PBEsol predicts that the band of the rock of CH3 bonded to Si (mixed with the antisymmetric Si-C stretch of CH3 bonded to Si; the 2nd highest in wavenumber of 3 such; 2 modes per cell) at the reacting site before the step O-SiMe3* + ZrCp(NMe2)3 → O-Zr(C5H5)(NMe2)2* + SiMe3(NMe2) (earlier: SiMe3(NMe2) binds at O-H and loses NMe2 as HNMe2) on hydroxylated α-cristobalite SiO2(101) (single silanols, 4.9 OH/nm²) (lateral cell size 1.6 nm²) (remark: not checked against measurements; rough, from few k-points) has an in-plane IR intensity per cell (x + y) of 96 km/mol.